Simulation summary

Compound & Functional & Specific surface energy [J/m^2] \\
\hline
half-Heusler PtScSb(100) surface & DFT (r2SCAN) & 1.40 \\